Relaxed structures from a DFT study of the reaction InCH3(g) → InCH3* (adsorption of a growth species) on clean InAs(001)-β2(2×4)

They can include metastable forms and reference structures, such as a clean host or a free molecule. Learned potentials proposed many of the starting structures, and made any amorphous part.

A slab (As56CH27In45), relaxed in r2SCAN+rVV10 with the first 56 atoms held:
129
Lattice="17.2042 0 0 0 17.2042 0 0 0 27.5" pbc="T T F"
H 0.987 0 6
H 3.314 0 6
H 7.615 0 6
H 9.589 0 6
H 11.916 0 6
H 16.217 0 6
H 3.314 4.301 6
H 5.288 4.301 6
H 7.615 4.301 6
H 11.916 4.301 6
H 13.89 4.301 6
H 16.217 4.301 6
H 0.987 8.602 6
H 3.314 8.602 6
H 7.615 8.602 6
H 9.589 8.602 6
H 11.916 8.602 6
H 16.217 8.602 6
H 3.314 12.903 6
H 5.288 12.903 6
H 7.615 12.903 6
H 11.916 12.903 6
H 13.89 12.903 6
H 16.217 12.903 6
As 2.15 0 6.994
As 6.452 0 6.994
As 10.753 0 6.994
As 15.054 0 6.994
As 2.15 4.301 6.994
As 6.452 4.301 6.994
As 10.753 4.301 6.994
As 15.054 4.301 6.994
As 2.15 8.602 6.994
As 6.452 8.602 6.994
As 10.753 8.602 6.994
As 15.054 8.602 6.994
As 2.15 12.903 6.994
As 6.452 12.903 6.994
As 10.753 12.903 6.994
As 15.054 12.903 6.994
In 2.15 2.15 8.514
In 6.452 2.15 8.514
In 10.753 2.15 8.514
In 15.054 2.15 8.514
In 2.15 6.452 8.514
In 6.452 6.452 8.514
In 10.753 6.452 8.514
In 15.054 6.452 8.514
In 2.15 10.753 8.514
In 6.452 10.753 8.514
In 10.753 10.753 8.514
In 15.054 10.753 8.514
In 2.15 15.054 8.514
In 6.452 15.054 8.514
In 10.753 15.054 8.514
In 15.054 15.054 8.514
As 12.901 2.103 9.964
As 4.326 2.187 10.028
As 0.05 2.25 9.967
As 8.621 2.258 10.015
As 4.326 6.432 10.037
As 8.623 6.367 10.023
As 12.892 10.711 9.956
As 4.323 10.778 10.033
As 0.041 10.853 9.995
As 8.619 10.867 10.01
As 8.622 14.936 10.023
As 4.324 15.024 10.032
As 12.973 6.397 10.11
As 17.194 6.388 10.137
As 17.188 15.014 10.143
As 12.971 15.064 10.121
In 8.7 17.2 11.337
In 8.711 8.629 11.367
In 4.395 0.005 11.46
In 16.988 0.127 11.487
In 4.408 8.607 11.485
In 13.202 8.627 11.504
In 17.099 8.693 11.472
In 13.327 0.079 11.562
In 13.161 4.155 11.608
In 4.461 4.307 11.643
In 12.99 12.807 11.574
In 4.462 12.901 11.64
In 17.156 4.208 11.726
In 8.689 4.309 11.69
In 0.034 12.837 11.733
In 8.682 12.885 11.721
As 2.108 0.017 12.846
As 6.579 0.005 12.843
As 10.948 0.024 12.778
As 10.923 8.648 12.799
As 2.139 8.619 12.915
As 6.596 8.614 12.862
As 15.125 9.483 13.123
As 15.042 11.993 13.114
As 2.28 4.305 13.222
As 10.896 4.289 13.204
As 10.847 12.865 13.234
As 15.178 0.905 13.269
As 15.125 3.406 13.264
As 6.566 4.311 13.331
As 2.299 12.896 13.26
As 6.551 12.896 13.336
In 2.923 1.991 14.345
In 10.209 1.991 14.317
In 10.234 6.622 14.28
In 2.924 15.243 14.333
In 10.243 15.213 14.262
In 2.966 6.602 14.358
In 3.001 10.596 14.39
In 6.581 1.91 14.649
In 6.587 15.294 14.639
In 6.64 6.709 14.669
In 6.74 10.507 14.681
In 10.921 10.536 14.665
In 13.723 10.678 15.314
As 8.67 1.222 16.244
As 8.845 9.878 16.223
As 8.694 15.944 16.212
As 4.5 15.963 16.244
As 4.496 1.241 16.251
As 4.544 7.36 16.26
As 8.751 7.398 16.252
As 4.598 9.846 16.263
H 16.185 10.865 16.472
C 15.203 10.673 16.902
H 15.202 9.697 17.388
H 14.968 11.439 17.64

A slab (As56CH27In45), relaxed in r2SCAN+rVV10 with the first 56 atoms held:
129
Lattice="17.2042 0 0 0 17.2042 0 0 0 27.5" pbc="T T F"
H 0.987 0 6
H 3.314 0 6
H 7.615 0 6
H 9.589 0 6
H 11.916 0 6
H 16.217 0 6
H 3.314 4.301 6
H 5.288 4.301 6
H 7.615 4.301 6
H 11.916 4.301 6
H 13.89 4.301 6
H 16.217 4.301 6
H 0.987 8.602 6
H 3.314 8.602 6
H 7.615 8.602 6
H 9.589 8.602 6
H 11.916 8.602 6
H 16.217 8.602 6
H 3.314 12.903 6
H 5.288 12.903 6
H 7.615 12.903 6
H 11.916 12.903 6
H 13.89 12.903 6
H 16.217 12.903 6
As 2.15 0 6.994
As 6.452 0 6.994
As 10.753 0 6.994
As 15.054 0 6.994
As 2.15 4.301 6.994
As 6.452 4.301 6.994
As 10.753 4.301 6.994
As 15.054 4.301 6.994
As 2.15 8.602 6.994
As 6.452 8.602 6.994
As 10.753 8.602 6.994
As 15.054 8.602 6.994
As 2.15 12.903 6.994
As 6.452 12.903 6.994
As 10.753 12.903 6.994
As 15.054 12.903 6.994
In 2.15 2.15 8.514
In 6.452 2.15 8.514
In 10.753 2.15 8.514
In 15.054 2.15 8.514
In 2.15 6.452 8.514
In 6.452 6.452 8.514
In 10.753 6.452 8.514
In 15.054 6.452 8.514
In 2.15 10.753 8.514
In 6.452 10.753 8.514
In 10.753 10.753 8.514
In 15.054 10.753 8.514
In 2.15 15.054 8.514
In 6.452 15.054 8.514
In 10.753 15.054 8.514
In 15.054 15.054 8.514
As 12.899 2.117 9.968
As 4.326 2.18 10.027
As 8.621 2.243 10.018
As 0.05 2.255 9.966
As 8.619 6.337 10.016
As 4.324 6.427 10.035
As 4.323 10.775 10.032
As 12.897 10.765 9.966
As 0.041 10.856 9.986
As 8.619 10.869 10.012
As 8.625 14.922 10.029
As 4.326 15.023 10.028
As 12.976 6.42 10.123
As 17.188 6.386 10.137
As 17.196 15.022 10.126
As 12.969 15.069 10.125
In 8.659 8.609 11.327
In 8.702 17.185 11.346
In 4.391 0 11.462
In 16.986 0.127 11.479
In 4.383 8.602 11.48
In 13.217 8.678 11.488
In 17.071 8.696 11.46
In 13.324 0.086 11.56
In 13.161 4.167 11.615
In 4.45 4.3 11.637
In 13.098 12.838 11.621
In 4.454 12.901 11.636
In 17.148 4.207 11.727
In 8.682 4.288 11.698
In 8.699 12.876 11.742
In 17.156 12.853 11.707
As 2.103 0.008 12.843
As 10.948 0.002 12.792
As 10.88 8.635 12.761
As 6.577 17.201 12.845
As 2.109 8.616 12.904
As 6.571 8.601 12.86
As 2.271 4.295 13.217
As 10.889 4.278 13.209
As 15.144 9.623 13.161
As 15.101 12.108 13.242
As 2.269 12.9 13.213
As 10.889 12.868 13.248
As 15.178 0.907 13.265
As 15.122 3.41 13.272
As 6.551 4.299 13.33
As 6.547 12.892 13.333
In 2.913 1.981 14.342
In 10.205 1.975 14.322
In 2.935 6.598 14.346
In 10.217 6.611 14.27
In 2.913 15.221 14.321
In 10.239 15.202 14.3
In 2.949 10.613 14.367
In 10.714 10.567 14.639
In 6.575 15.288 14.645
In 6.571 1.901 14.651
H 13.619 6.49 14.723
In 6.607 6.694 14.666
In 6.661 10.505 14.67
In 13.164 9.195 15.047
C 13.554 7.114 15.618
H 14.505 7.051 16.149
As 4.506 7.357 16.249
As 8.719 7.371 16.242
As 4.531 9.843 16.248
As 8.732 9.855 16.242
As 8.675 15.943 16.231
As 4.481 15.955 16.238
As 4.484 1.235 16.251
As 8.66 1.222 16.251
H 12.765 6.738 16.273

A slab (As56CH27In45), relaxed in r2SCAN+rVV10 with the first 56 atoms held:
129
Lattice="17.2042 0 0 0 17.2042 0 0 0 27.5" pbc="T T F"
H 0.987 0 6
H 3.314 0 6
H 7.615 0 6
H 9.589 0 6
H 11.916 0 6
H 16.217 0 6
H 3.314 4.301 6
H 5.288 4.301 6
H 7.615 4.301 6
H 11.916 4.301 6
H 13.89 4.301 6
H 16.217 4.301 6
H 0.987 8.602 6
H 3.314 8.602 6
H 7.615 8.602 6
H 9.589 8.602 6
H 11.916 8.602 6
H 16.217 8.602 6
H 3.314 12.903 6
H 5.288 12.903 6
H 7.615 12.903 6
H 11.916 12.903 6
H 13.89 12.903 6
H 16.217 12.903 6
As 2.15 0 6.994
As 6.452 0 6.994
As 10.753 0 6.994
As 15.054 0 6.994
As 2.15 4.301 6.994
As 6.452 4.301 6.994
As 10.753 4.301 6.994
As 15.054 4.301 6.994
As 2.15 8.602 6.994
As 6.452 8.602 6.994
As 10.753 8.602 6.994
As 15.054 8.602 6.994
As 2.15 12.903 6.994
As 6.452 12.903 6.994
As 10.753 12.903 6.994
As 15.054 12.903 6.994
In 2.15 2.15 8.514
In 6.452 2.15 8.514
In 10.753 2.15 8.514
In 15.054 2.15 8.514
In 2.15 6.452 8.514
In 6.452 6.452 8.514
In 10.753 6.452 8.514
In 15.054 6.452 8.514
In 2.15 10.753 8.514
In 6.452 10.753 8.514
In 10.753 10.753 8.514
In 15.054 10.753 8.514
In 2.15 15.054 8.514
In 6.452 15.054 8.514
In 10.753 15.054 8.514
In 15.054 15.054 8.514
As 12.904 10.767 9.944
As 12.901 2.099 9.963
As 0.05 2.231 9.969
As 4.326 2.185 10.029
As 8.626 2.298 10.024
As 4.324 6.428 10.035
As 8.618 6.35 10.01
As 0.041 10.81 9.992
As 4.323 10.769 10.037
As 8.613 10.89 10
As 4.326 15.022 10.032
As 8.621 14.982 10.02
As 12.967 6.406 10.123
As 17.192 6.371 10.133
As 12.975 15.046 10.138
As 17.185 14.977 10.146
In 8.701 0.041 11.346
In 8.644 8.62 11.31
In 4.389 0.003 11.461
In 16.982 0.097 11.477
In 4.372 8.596 11.493
In 13.211 8.687 11.457
In 17.037 8.66 11.487
In 13.327 0.071 11.559
In 13.121 4.139 11.626
In 4.464 4.306 11.643
In 13.14 12.799 11.624
In 4.438 12.896 11.638
In 17.162 4.193 11.721
In 8.719 4.343 11.736
In 17.128 12.778 11.737
In 8.668 12.931 11.688
As 10.875 8.69 12.679
As 2.1 0.002 12.843
As 6.576 0.011 12.844
As 10.949 0.046 12.788
As 2.102 8.588 12.918
As 6.573 8.601 12.856
As 2.282 4.3 13.222
As 10.921 4.361 13.23
As 15.106 9.432 13.187
As 2.259 12.884 13.228
As 10.875 12.955 13.204
As 15.176 0.897 13.263
As 15.126 3.399 13.254
As 6.57 4.317 13.331
As 15.07 11.951 13.298
As 6.547 12.906 13.329
H 16.455 6.495 14.125
In 2.918 1.981 14.333
In 10.249 2.045 14.314
In 10.205 10.637 14.27
In 2.909 15.216 14.321
In 10.203 15.27 14.299
In 2.976 6.591 14.369
In 2.953 10.589 14.365
In 10.885 6.787 14.492
In 6.579 1.923 14.644
In 6.575 15.308 14.646
In 6.753 6.703 14.668
In 13.854 7.142 14.711
In 6.627 10.505 14.661
C 15.93 6.539 15.083
H 15.968 5.563 15.567
H 16.392 7.307 15.706
As 4.49 1.239 16.242
As 8.677 1.275 16.231
As 4.6 7.346 16.236
As 8.896 7.35 16.187
As 8.753 9.822 16.241
As 4.48 15.96 16.236
As 8.667 15.996 16.244
As 4.544 9.833 16.258

A slab (As56CH27In45), relaxed in r2SCAN+rVV10 with the first 56 atoms held:
129
Lattice="17.2042 0 0 0 17.2042 0 0 0 27.5" pbc="T T F"
H 0.987 0 6
H 3.314 0 6
H 7.615 0 6
H 9.589 0 6
H 11.916 0 6
H 16.217 0 6
H 3.314 4.301 6
H 5.288 4.301 6
H 7.615 4.301 6
H 11.916 4.301 6
H 13.89 4.301 6
H 16.217 4.301 6
H 0.987 8.602 6
H 3.314 8.602 6
H 7.615 8.602 6
H 9.589 8.602 6
H 11.916 8.602 6
H 16.217 8.602 6
H 3.314 12.903 6
H 5.288 12.903 6
H 7.615 12.903 6
H 11.916 12.903 6
H 13.89 12.903 6
H 16.217 12.903 6
As 2.15 0 6.994
As 6.452 0 6.994
As 10.753 0 6.994
As 15.054 0 6.994
As 2.15 4.301 6.994
As 6.452 4.301 6.994
As 10.753 4.301 6.994
As 15.054 4.301 6.994
As 2.15 8.602 6.994
As 6.452 8.602 6.994
As 10.753 8.602 6.994
As 15.054 8.602 6.994
As 2.15 12.903 6.994
As 6.452 12.903 6.994
As 10.753 12.903 6.994
As 15.054 12.903 6.994
In 2.15 2.15 8.514
In 6.452 2.15 8.514
In 10.753 2.15 8.514
In 15.054 2.15 8.514
In 2.15 6.452 8.514
In 6.452 6.452 8.514
In 10.753 6.452 8.514
In 15.054 6.452 8.514
In 2.15 10.753 8.514
In 6.452 10.753 8.514
In 10.753 10.753 8.514
In 15.054 10.753 8.514
In 2.15 15.054 8.514
In 6.452 15.054 8.514
In 10.753 15.054 8.514
In 15.054 15.054 8.514
As 12.896 2.052 9.948
As 4.32 2.172 10.03
As 8.614 2.213 10.008
As 0.038 2.301 9.991
As 8.618 6.327 10.012
As 4.325 6.418 10.034
As 12.903 10.726 9.963
As 4.329 10.765 10.032
As 8.628 10.805 10.028
As 0.052 10.886 9.964
As 8.621 14.909 10.015
As 4.326 15.007 10.032
As 12.965 6.491 10.116
As 17.194 6.475 10.128
As 12.98 15.055 10.145
As 17.186 15.067 10.15
In 8.683 17.161 11.345
In 8.751 8.551 11.393
In 16.958 0.187 11.521
In 12.983 4.183 11.466
In 4.419 8.592 11.482
In 17.012 8.776 11.504
In 4.37 17.191 11.46
In 13.319 0.069 11.604
In 4.419 4.293 11.64
In 13.332 8.717 11.582
In 13.174 12.787 11.601
In 4.459 12.882 11.644
In 0.001 4.317 11.7
In 8.572 4.269 11.667
In 8.693 12.857 11.698
In 17.149 12.863 11.701
As 11 8.527 12.804
As 10.93 17.102 12.787
As 6.558 17.174 12.845
As 2.083 0 12.856
As 2.133 8.604 12.872
As 6.616 8.569 12.858
As 15.017 3.56 13.111
As 10.774 4.202 13.114
As 10.899 12.844 13.214
As 2.273 12.881 13.212
As 15.128 1.031 13.317
As 2.26 4.309 13.258
As 6.507 4.276 13.342
As 15.196 9.542 13.278
As 15.137 12.042 13.256
As 6.567 12.862 13.334
In 10.197 1.903 14.258
In 2.904 1.971 14.35
In 2.988 6.626 14.349
In 10.26 10.518 14.315
In 10.189 15.135 14.328
In 2.898 15.199 14.32
In 2.968 10.583 14.353
In 10.867 6.563 14.558
In 6.558 15.261 14.645
In 6.565 1.873 14.653
In 6.73 6.669 14.669
In 6.655 10.461 14.676
In 13.139 4.734 15.021
H 13.016 2.026 15.595
As 8.67 1.21 16.226
C 12.944 2.911 16.231
As 8.863 7.244 16.208
As 4.59 7.348 16.241
As 4.465 15.936 16.236
As 8.644 15.931 16.247
As 4.478 1.216 16.254
As 8.763 9.721 16.262
As 4.553 9.833 16.257
H 11.996 2.916 16.773
H 13.762 2.872 16.952

A slab (As56CH27In45), relaxed in r2SCAN+rVV10 with the first 56 atoms held:
129
Lattice="17.2042 0 0 0 17.2042 0 0 0 27.5" pbc="T T F"
H 0.987 0 6
H 3.314 0 6
H 7.615 0 6
H 9.589 0 6
H 11.916 0 6
H 16.217 0 6
H 3.314 4.301 6
H 5.288 4.301 6
H 7.615 4.301 6
H 11.916 4.301 6
H 13.89 4.301 6
H 16.217 4.301 6
H 0.987 8.602 6
H 3.314 8.602 6
H 7.615 8.602 6
H 9.589 8.602 6
H 11.916 8.602 6
H 16.217 8.602 6
H 3.314 12.903 6
H 5.288 12.903 6
H 7.615 12.903 6
H 11.916 12.903 6
H 13.89 12.903 6
H 16.217 12.903 6
As 2.15 0 6.994
As 6.452 0 6.994
As 10.753 0 6.994
As 15.054 0 6.994
As 2.15 4.301 6.994
As 6.452 4.301 6.994
As 10.753 4.301 6.994
As 15.054 4.301 6.994
As 2.15 8.602 6.994
As 6.452 8.602 6.994
As 10.753 8.602 6.994
As 15.054 8.602 6.994
As 2.15 12.903 6.994
As 6.452 12.903 6.994
As 10.753 12.903 6.994
As 15.054 12.903 6.994
In 2.15 2.15 8.514
In 6.452 2.15 8.514
In 10.753 2.15 8.514
In 15.054 2.15 8.514
In 2.15 6.452 8.514
In 6.452 6.452 8.514
In 10.753 6.452 8.514
In 15.054 6.452 8.514
In 2.15 10.753 8.514
In 6.452 10.753 8.514
In 10.753 10.753 8.514
In 15.054 10.753 8.514
In 2.15 15.054 8.514
In 6.452 15.054 8.514
In 10.753 15.054 8.514
In 15.054 15.054 8.514
As 12.896 2.053 9.948
As 4.321 2.172 10.03
As 8.614 2.214 10.008
As 0.038 2.299 9.99
As 8.618 6.329 10.011
As 4.325 6.419 10.034
As 12.904 10.725 9.964
As 4.329 10.767 10.032
As 8.628 10.808 10.028
As 0.052 10.884 9.964
As 8.621 14.91 10.016
As 4.326 15.007 10.033
As 12.965 6.492 10.116
As 17.193 6.475 10.127
As 12.98 15.055 10.145
As 17.186 15.064 10.15
In 8.685 17.163 11.345
In 8.747 8.553 11.392
In 16.959 0.185 11.52
In 12.988 4.183 11.467
In 4.416 8.593 11.482
In 17.008 8.775 11.505
In 4.372 17.191 11.459
In 13.321 0.07 11.604
In 4.42 4.294 11.639
In 13.33 8.717 11.584
In 13.176 12.786 11.6
In 4.458 12.883 11.646
In 0.001 4.317 11.696
In 8.575 4.271 11.666
In 8.692 12.859 11.699
In 17.148 12.86 11.703
As 10.996 8.531 12.803
As 10.933 17.104 12.787
As 6.56 17.176 12.844
As 2.084 0 12.854
As 2.13 8.605 12.871
As 6.612 8.57 12.858
As 15.024 3.56 13.111
As 10.775 4.207 13.115
As 10.9 12.846 13.213
As 2.273 12.881 13.214
As 15.131 1.03 13.317
As 2.259 4.311 13.254
As 6.51 4.278 13.34
As 15.194 9.538 13.281
As 15.136 12.041 13.258
As 6.566 12.864 13.335
In 10.2 1.908 14.257
In 2.903 1.973 14.345
In 2.987 6.627 14.345
In 10.258 10.521 14.314
In 10.19 15.137 14.327
In 2.9 15.2 14.321
In 2.967 10.582 14.355
In 10.858 6.567 14.556
In 6.558 15.264 14.645
In 6.567 1.877 14.651
In 6.73 6.67 14.668
In 6.653 10.461 14.678
In 13.137 4.746 15.014
H 12.974 2.033 15.572
As 4.478 1.224 16.25
As 8.672 1.213 16.224
C 12.951 2.915 16.218
As 8.859 7.247 16.211
As 4.589 7.343 16.24
As 4.465 15.945 16.235
As 8.646 15.935 16.246
As 8.761 9.726 16.264
As 4.552 9.827 16.259
H 12.03 2.937 16.804
H 13.803 2.851 16.897

A slab (As56CH27In45), relaxed in r2SCAN+rVV10 with the first 56 atoms held:
129
Lattice="17.2042 0 0 0 17.2042 0 0 0 27.5" pbc="T T F"
H 0.987 0 6
H 3.314 0 6
H 7.615 0 6
H 9.589 0 6
H 11.916 0 6
H 16.217 0 6
H 3.314 4.301 6
H 5.288 4.301 6
H 7.615 4.301 6
H 11.916 4.301 6
H 13.89 4.301 6
H 16.217 4.301 6
H 0.987 8.602 6
H 3.314 8.602 6
H 7.615 8.602 6
H 9.589 8.602 6
H 11.916 8.602 6
H 16.217 8.602 6
H 3.314 12.903 6
H 5.288 12.903 6
H 7.615 12.903 6
H 11.916 12.903 6
H 13.89 12.903 6
H 16.217 12.903 6
As 2.15 0 6.994
As 6.452 0 6.994
As 10.753 0 6.994
As 15.054 0 6.994
As 2.15 4.301 6.994
As 6.452 4.301 6.994
As 10.753 4.301 6.994
As 15.054 4.301 6.994
As 2.15 8.602 6.994
As 6.452 8.602 6.994
As 10.753 8.602 6.994
As 15.054 8.602 6.994
As 2.15 12.903 6.994
As 6.452 12.903 6.994
As 10.753 12.903 6.994
As 15.054 12.903 6.994
In 2.15 2.15 8.514
In 6.452 2.15 8.514
In 10.753 2.15 8.514
In 15.054 2.15 8.514
In 2.15 6.452 8.514
In 6.452 6.452 8.514
In 10.753 6.452 8.514
In 15.054 6.452 8.514
In 2.15 10.753 8.514
In 6.452 10.753 8.514
In 10.753 10.753 8.514
In 15.054 10.753 8.514
In 2.15 15.054 8.514
In 6.452 15.054 8.514
In 10.753 15.054 8.514
In 15.054 15.054 8.514
As 12.899 2.105 9.979
As 4.324 2.182 10.027
As 0.048 2.266 9.972
As 8.618 2.25 10.017
As 8.617 6.341 10.016
As 4.326 6.425 10.03
As 12.9 10.72 9.98
As 4.326 10.778 10.028
As 0.047 10.856 9.97
As 8.619 10.85 10.018
As 8.621 14.944 10.021
As 4.326 15.024 10.029
As 0.002 6.414 10.099
As 12.959 6.441 10.123
As 12.973 15.049 10.144
As 17.187 15.027 10.141
In 8.689 8.592 11.354
In 8.69 17.2 11.352
In 4.378 0.002 11.46
In 16.963 0.144 11.494
In 4.393 8.602 11.47
In 17.028 8.698 11.45
In 13.326 0.076 11.583
In 13.101 4.186 11.599
In 4.434 4.302 11.637
In 13.275 8.667 11.552
In 13.161 12.788 11.624
In 4.434 12.9 11.632
In 8.647 4.297 11.699
In 17.17 4.269 11.693
In 17.121 12.831 11.71
In 8.671 12.894 11.701
As 2.089 0.01 12.84
As 10.913 8.576 12.793
As 6.563 17.202 12.848
As 10.937 17.181 12.798
As 2.107 8.616 12.851
As 6.574 8.597 12.859
As 15.137 3.497 13.213
As 2.256 4.302 13.218
As 10.834 4.278 13.197
As 15.208 9.454 13.209
As 2.25 12.903 13.203
As 10.874 12.883 13.221
As 15.16 0.933 13.293
As 6.526 4.302 13.335
As 15.112 12.021 13.283
As 6.535 12.896 13.326
In 15.084 6.535 14.035
In 2.897 1.984 14.337
In 10.196 1.965 14.308
In 2.899 6.62 14.329
In 2.909 10.602 14.338
In 10.194 10.567 14.317
In 2.891 15.219 14.316
In 10.187 15.199 14.316
In 10.394 6.607 14.465
In 6.55 15.29 14.648
In 6.554 1.904 14.653
In 6.587 6.696 14.671
In 6.571 10.504 14.664
H 12.663 5.703 14.852
H 12.726 7.545 14.937
C 13.153 6.592 15.255
As 4.466 1.232 16.249
As 8.649 1.231 16.246
As 4.468 7.363 16.242
As 4.456 15.952 16.237
As 8.641 15.953 16.249
H 13.233 6.532 16.34
As 8.661 7.343 16.276
As 4.472 9.848 16.251
As 8.665 9.828 16.266

A slab (As56CH27In45), relaxed in r2SCAN+rVV10 with the first 56 atoms held:
129
Lattice="17.2042 0 0 0 17.2042 0 0 0 27.5" pbc="T T F"
H 0.987 0 6
H 3.314 0 6
H 7.615 0 6
H 9.589 0 6
H 11.916 0 6
H 16.217 0 6
H 3.314 4.301 6
H 5.288 4.301 6
H 7.615 4.301 6
H 11.916 4.301 6
H 13.89 4.301 6
H 16.217 4.301 6
H 0.987 8.602 6
H 3.314 8.602 6
H 7.615 8.602 6
H 9.589 8.602 6
H 11.916 8.602 6
H 16.217 8.602 6
H 3.314 12.903 6
H 5.288 12.903 6
H 7.615 12.903 6
H 11.916 12.903 6
H 13.89 12.903 6
H 16.217 12.903 6
As 2.15 0 6.994
As 6.452 0 6.994
As 10.753 0 6.994
As 15.054 0 6.994
As 2.15 4.301 6.994
As 6.452 4.301 6.994
As 10.753 4.301 6.994
As 15.054 4.301 6.994
As 2.15 8.602 6.994
As 6.452 8.602 6.994
As 10.753 8.602 6.994
As 15.054 8.602 6.994
As 2.15 12.903 6.994
As 6.452 12.903 6.994
As 10.753 12.903 6.994
As 15.054 12.903 6.994
In 2.15 2.15 8.514
In 6.452 2.15 8.514
In 10.753 2.15 8.514
In 15.054 2.15 8.514
In 2.15 6.452 8.514
In 6.452 6.452 8.514
In 10.753 6.452 8.514
In 15.054 6.452 8.514
In 2.15 10.753 8.514
In 6.452 10.753 8.514
In 10.753 10.753 8.514
In 15.054 10.753 8.514
In 2.15 15.054 8.514
In 6.452 15.054 8.514
In 10.753 15.054 8.514
In 15.054 15.054 8.514
As 12.896 2.112 9.973
As 0.05 2.25 9.965
As 4.328 2.181 10.031
As 8.624 2.254 10.025
As 8.613 6.329 10.005
As 4.326 6.42 10.03
As 12.897 10.715 9.974
As 0.049 10.848 9.967
As 4.325 10.775 10.031
As 8.613 10.897 9.997
As 8.627 14.936 10.035
As 4.325 15.03 10.028
As 12.971 6.444 10.136
As 17.192 6.411 10.127
As 12.971 15.043 10.139
As 17.193 15.012 10.13
In 8.671 8.62 11.266
In 8.708 17.198 11.354
In 4.387 0.002 11.468
In 16.979 0.12 11.473
In 4.366 8.596 11.47
In 16.956 8.717 11.473
In 13.328 0.074 11.556
In 13.158 4.184 11.605
In 4.444 4.301 11.638
In 13.297 8.675 11.571
In 13.148 12.783 11.619
In 4.43 12.905 11.626
In 17.136 4.227 11.697
In 8.699 4.302 11.71
In 17.127 12.824 11.7
In 8.72 12.888 11.74
As 10.867 8.635 12.684
As 2.097 0.005 12.843
As 6.577 0.009 12.849
As 10.952 0.005 12.804
As 2.077 8.594 12.847
As 6.583 8.607 12.817
As 2.26 4.295 13.208
As 10.89 4.321 13.246
As 2.251 12.901 13.203
As 15.177 0.913 13.26
As 15.122 3.415 13.253
As 6.558 4.299 13.33
As 15.159 9.505 13.268
As 15.116 12.008 13.26
As 6.541 12.932 13.306
As 10.909 12.86 13.269
In 2.906 1.983 14.334
In 10.21 1.992 14.326
In 2.928 6.61 14.31
In 10.248 6.696 14.299
In 2.87 10.583 14.33
In 2.905 15.216 14.319
In 10.233 15.204 14.314
In 10.49 10.502 14.49
In 6.599 6.708 14.616
In 6.5 10.542 14.575
In 6.568 1.904 14.667
In 6.567 15.31 14.658
As 4.515 7.368 16.222
As 4.465 9.845 16.227
As 8.522 9.905 16.233
As 4.467 15.961 16.242
As 8.669 15.953 16.244
As 4.471 1.24 16.252
As 8.663 1.231 16.257
As 8.694 7.449 16.291
In 11.411 9.091 16.8
C 11.403 8.579 18.916
H 11.229 7.51 19.026
H 12.36 8.845 19.364
H 10.597 9.129 19.402

A slab (As56CH27In45), relaxed in r2SCAN+rVV10 with the first 56 atoms held:
129
Lattice="17.2042 0 0 0 17.2042 0 0 0 27.5" pbc="T T F"
H 0.987 0 6
H 3.314 0 6
H 7.615 0 6
H 9.589 0 6
H 11.916 0 6
H 16.217 0 6
H 3.314 4.301 6
H 5.288 4.301 6
H 7.615 4.301 6
H 11.916 4.301 6
H 13.89 4.301 6
H 16.217 4.301 6
H 0.987 8.602 6
H 3.314 8.602 6
H 7.615 8.602 6
H 9.589 8.602 6
H 11.916 8.602 6
H 16.217 8.602 6
H 3.314 12.903 6
H 5.288 12.903 6
H 7.615 12.903 6
H 11.916 12.903 6
H 13.89 12.903 6
H 16.217 12.903 6
As 2.15 0 6.994
As 6.452 0 6.994
As 10.753 0 6.994
As 15.054 0 6.994
As 2.15 4.301 6.994
As 6.452 4.301 6.994
As 10.753 4.301 6.994
As 15.054 4.301 6.994
As 2.15 8.602 6.994
As 6.452 8.602 6.994
As 10.753 8.602 6.994
As 15.054 8.602 6.994
As 2.15 12.903 6.994
As 6.452 12.903 6.994
As 10.753 12.903 6.994
As 15.054 12.903 6.994
In 2.15 2.15 8.514
In 6.452 2.15 8.514
In 10.753 2.15 8.514
In 15.054 2.15 8.514
In 2.15 6.452 8.514
In 6.452 6.452 8.514
In 10.753 6.452 8.514
In 15.054 6.452 8.514
In 2.15 10.753 8.514
In 6.452 10.753 8.514
In 10.753 10.753 8.514
In 15.054 10.753 8.514
In 2.15 15.054 8.514
In 6.452 15.054 8.514
In 10.753 15.054 8.514
In 15.054 15.054 8.514
As 12.896 2.108 9.966
As 0.048 2.248 9.961
As 4.326 2.18 10.026
As 8.621 2.255 10.02
As 4.324 6.432 10.036
As 8.623 6.354 10.03
As 12.893 10.711 9.974
As 4.323 10.775 10.033
As 8.623 10.847 10.028
As 0.049 10.856 9.965
As 8.62 14.945 10.023
As 4.326 15.024 10.029
As 12.969 6.449 10.143
As 17.193 6.413 10.13
As 17.192 15.014 10.124
As 12.971 15.05 10.133
In 8.699 -0.001 11.354
In 8.735 8.601 11.383
In 4.38 0.001 11.46
In 16.97 0.119 11.463
In 4.351 8.605 11.485
In 16.996 8.728 11.484
In 13.333 0.075 11.552
In 13.164 4.176 11.593
In 4.419 4.302 11.628
In 13.298 8.682 11.582
In 13.169 12.788 11.594
In 4.414 12.9 11.632
In 17.132 4.222 11.69
In 8.698 4.3 11.702
In 17.129 12.834 11.696
In 8.695 12.896 11.703
As 2.089 0.01 12.829
As 6.568 8.601 12.837
As 6.567 17.202 12.846
As 10.947 17.201 12.791
As 2.086 8.618 12.911
As 10.944 8.598 12.893
As 15.12 3.412 13.248
As 2.242 4.274 13.202
As 10.896 4.263 13.226
As 2.239 12.927 13.211
As 10.898 12.915 13.221
As 15.176 0.912 13.258
As 6.538 4.275 13.305
As 15.174 9.516 13.259
As 15.119 12.015 13.254
As 6.535 12.919 13.307
In 2.894 1.976 14.324
In 10.197 1.964 14.315
In 2.892 15.235 14.307
In 10.196 15.222 14.298
In 2.847 6.581 14.372
In 10.233 6.566 14.394
In 2.852 10.63 14.405
In 10.239 10.624 14.404
In 6.55 6.661 14.589
In 6.553 10.533 14.597
In 6.555 1.893 14.662
In 6.552 15.301 14.657
As 4.458 1.238 16.246
As 8.653 15.95 16.245
As 4.452 15.961 16.237
As 8.651 1.228 16.254
As 4.525 7.346 16.26
As 8.554 7.357 16.288
As 4.539 9.827 16.277
As 8.56 9.84 16.293
In 6.538 8.578 18.051
C 6.49 8.541 20.236
H 6.44 7.506 20.572
H 7.393 9.01 20.625
H 5.612 9.084 20.586
